Compound & Space group & Theory & Remark & Result \\
\hline
P63/mmc MoTe2(0001) on P-3m1 Pd3P2S8(0001) & - & r2SCAN+rVV10 & - & work of separation 0.117 J/m²; shortest distance across 3.63 Å; interface dipole -0.124 eV \\
niobium (110)/tetragonal barium titanate (110) & - & r2SCAN+rVV10 & this method failed a lab check: work of separation & work of separation 2.12 J/m² \\
zirconium ditelluride (0001) on AlGa$_{3}$N$_{4}$ (010) [wurtzite (11-20)] & - & r2SCAN+rVV10 with HSE06 band edges & this method failed a lab check: a barrier's change between two metals on one substrate & electron barrier 2.27 eV; hole barrier 1.46 eV \\
ZrMo$_{2}$ (110)/body-centered cubic tungsten (110) & - & r2SCAN+rVV10 & - & work of separation 5.34 J/m²; shortest distance across 2.63 Å; contact potential -1.09 eV \\
platinum digermanide/indium phosphide (110) stack & - & DFT-r2SCAN & - & interface energy 0.615 J/m² \\
sodium (100)/hafnium nitride (100) & - & r2SCAN+rVV10 & - & work of separation 0.678 J/m²; shortest distance across 2.51 Å; contact potential 0.539 eV \\
yttrium scandate (100) on top of copper gallium sulfide (110) & - & r2SCAN+rVV10 with HSE06 band edges & - & valence offset (film less substrate) -2.45 eV; conduction offset (film less substrate) 1.67 eV \\
lithium chloride (100)/copper gallium diselenide (103) & - & r2SCAN+rVV10 & - & work of separation 0.196 J/m²; shortest distance across 2.34 Å; interface dipole -1.02 eV \\
Fd-3m Ge(111) on P42/nmc HfO2(101), fit 2 & - & r2SCAN+rVV10 & - & work of separation 0.909 J/m²; shortest distance across 1.93 Å; interface dipole 1.53 eV \\
gadolinium gallium garnet (110) on top of zinc telluride (110) & - & r2SCAN+rVV10 with HSE06 band edges & 4f levels left out & valence offset (film less substrate) -1.97 eV; conduction offset (film less substrate) 1.20 eV \\
Pm-3m ScPt3(110) on R-3m CuCrO2(01-12) & - & r2SCAN+rVV10 with HSE06 band edges & this method failed a lab check: a barrier's change between two metals on one substrate & electron barrier 1.67 eV; hole barrier 1.59 eV \\
rubidium fluoride (100)/rhombohedral barium titanate (11$\bar{2}$0) & - & r2SCAN+rVV10 & - & work of separation 0.394 J/m²; shortest distance across 2.59 Å; interface dipole -1.95 eV \\
yttrium oxyiodide/phosphorene vdW heterojunction & - & r2SCAN+rVV10 with HSE06 band edges & this method failed a lab check: barrier for holes & hole barrier from the lower sheet into the upper 1.49 eV \\
Pt(001) on BaWO4(001) (scheelite structure) & - & r2SCAN+rVV10 & - & spacing 2.28 Å \\
rubidium manganese fluoride (100) on top of monoclinic gallium oxide (100) & - & r2SCAN+rVV10 with HSE06 band edges & - & valence offset (film less substrate) 1.13 eV; conduction offset (film less substrate) 2.45 eV \\
ErMg (111)/titanium dioxide (101) [P4$_{2}$/mnm], lattice match 2 & - & r2SCAN+rVV10 & - & shortest distance across 2.03 Å; interface dipole -1.12 eV \\
lithium telluride (111)/molybdenum diselenide (0001) & - & r2SCAN+rVV10 & - & work of separation 0.312 J/m²; shortest distance across 2.80 Å; interface dipole -0.331 eV \\
Rb$_{2}$HfTe$_{3}$O$_{12}$ (10$\bar{1}$1) surface & R$\bar{3}$m & DFT-r2SCAN & may be polar & surface energy 1.09 J/m2 \\
silver (100)/NdSF (001) & - & r2SCAN+rVV10 & this method failed a lab check: work of separation & work of separation 0.870 J/m² \\
ytterbium (110)/HgCdTe$_{2}$ (100) [zincblende (110)] & - & r2SCAN+rVV10 & this method failed a lab check: work of separation & work of separation 2.34 J/m² \\
HfZrC & Imma & DFT-r2SCAN & - & energy of formation -0.75 eV/atom \\
magnesium selenide (100)/CZTS (001), lattice match 2 & - & r2SCAN+rVV10 & - & work of separation 0.893 J/m²; shortest distance across 2.43 Å \\
P21/c HfO2(10-1) on Pna21 MgGeN2(100) & - & r2SCAN+rVV10 & - & work of separation 2.22 J/m²; shortest distance across 1.82 Å; interface dipole 0.342 eV \\
potassium auride oxide (110)/calcium fluoride (110) & - & r2SCAN+rVV10 & - & work of separation 0.599 J/m²; shortest distance across 2.28 Å; interface dipole -2.07 eV \\
Fm-3m Li2Se(111) on R-3m RbSmO2(0001) & - & r2SCAN+rVV10 & - & work of separation 0.160 J/m²; shortest distance across 3.08 Å; interface dipole 0.460 eV \\
Pm-3n V3Ge(100) on Im-3m Ta(100) & - & r2SCAN+rVV10 & - & work of separation 4.93 J/m²; shortest distance across 2.66 Å; contact potential -0.215 eV \\
Nb$_{5}$N$_{6}$ (0001)/gallium (100) & - & r2SCAN+rVV10 & - & work of separation 2.01 J/m²; shortest distance across 2.63 Å; contact potential -0.913 eV \\
lanthanum oxybromide/In2Se3-tet vdW heterojunction & - & r2SCAN+rVV10 with HSE06 band edges & this method failed a lab check: barrier for holes & hole barrier from the lower sheet into the upper 2.42 eV \\
PtIn$_{2}$ (110) on Bi$_{2}$Al$_{4}$O$_{9}$ (010) & - & r2SCAN+rVV10 with HSE06 band edges & this method failed a lab check: a barrier's change between two metals on one substrate & electron barrier 1.01 eV; hole barrier 2.85 eV \\
ZrMo$_{2}$ (111)/Ti$_{5}$Se$_{4}$ (100) & - & r2SCAN+rVV10 & - & work of separation 2.22 J/m²; shortest distance across 2.50 Å; contact potential -0.0123 eV \\
Fm-3m Ag(110) on Pm-3m CsBr(110) & - & r2SCAN+rVV10 & - & shortest distance across 2.94 Å; interface dipole 1.35 eV \\
tantalum tetratelluride (100)/molybdenum phosphide (0001), lattice match 3 & - & r2SCAN+rVV10 & - & work of separation 2.60 J/m²; shortest distance across 2.62 Å; contact potential 0.599 eV \\